Within PBEsol, rhombohedral GaAs (space group No. 166) (constrained to the GaP lattice) (remark: doubtful: the gap is so narrow that the bands may be crossed or inverted) is found to have a computed band gap of 0.08 eV. When GaAs (phase not stated) is measured, the band gap is 1.43 eV (low-temperature grown).
trigonal SnCuNi$_{2}$ (space group No. 156) ((0001) plane strained biaxially by -1.5%) was studied in LDA, where its density of states within about 0.4 eV of the Fermi level equals 0.585 states/eV per atom.
trigonal ZnMg$_{2}$O$_{3}$ (space group No. 164) (+3% uniaxial strain parallel to [0001]) was studied in SevenNet-0 (machine-learned potential), where its volume equals 10.0 Å³ per atom.
Within PBE+U, rhombohedral FePO$_{3}$ (space group No. 160) ((0001) plane strained biaxially by -1.5%) is found to have a largest spin moment on one atom of 4.081 μB.